Computed values

With MACE-MPA-0 (machine-learned potential), we obtain for Na2CdZrO4 (space group I-4, no. 82) a bulk modulus of 51 GPa.